tetragonal ordered Ga0.5Al0.5Sb in P-4m2; DFT-r2SCAN; theoretical density 4.84 g cm⁻³; decomposition energy ΔEd (compound minus competing phases) 3 meV/atom; cohesive energy of the solid 3.13 eV per atom
monoclinic Lu5Y6AgO18 in Cm; DFT-HSE06; calculated minimum vertical gap between the valence and conduction bands 2.06 eV; calculated Eg (with SOC) 2.00 eV
orthorhombic NaCaVO4 in Cmcm; DFT-r2SCAN; bulk modulus K 80 GPa
orthorhombic RhPt2 in Immm; r²SCAN+rVV10; ΔHf -0.03 eV per atom
ZnH2 in I-42d; r²SCAN+rVV10; calculated minimum vertical gap between the valence and conduction bands 4.74 eV
orthorhombic ZnIn2SnN4 in Pmn21; r²SCAN+rVV10; shear modulus μ 61 GPa; elastic modulus (E) 161 GPa
tetragonal K2Mg(O2)2 in I-42d; DFT-r2SCAN; ΔHf -1.43 eV per atom
trigonal Na6Ba3Zr26N39 in P3; DFT-r2SCAN; calculated band gap 0.00 eV